First-principles data

We ran r²SCAN on Sc5Al2P7 (C2/m, #12) and found that its theoretical density is 3.231 g/cm^3, its average nearest-neighbour interatomic distance is 2.564 Å, its lattice parameter a is 11.79 Å, its lattice parameter b is 5.274 Å, its c lattice constant is 8.258 Å and its angle β between the conventional lattice vectors a and c is 97.44 degrees.

When WN (P63mc) is calculated with r2SCAN+rVV10, the electronic DOS in a window of about ±0.4 eV centered on the Fermi energy is 0.372 states/eV per atom.